Computed values

Task: estimate the HSE06 result for the boron-indium pair (B(Si)–In(Si)) in diamond cubic elemental silicon in Fd-3m, #227 (charge -1, spin 1/2, about C3v symmetry, nucleus: Si with 4 Si at 2.36 Å, 6.33 Å from the atom with the most spin, mean of 3 alike) (remark: the isotropic part lacks core polarization).
Answer: smallest-magnitude principal value of the ²⁹Si hyperfine tensor -1.23 MHz, ²⁹Si A-tensor principal component of second-largest magnitude -1.24 MHz and ²⁹Si principal hyperfine coupling constant of largest magnitude -5.25 MHz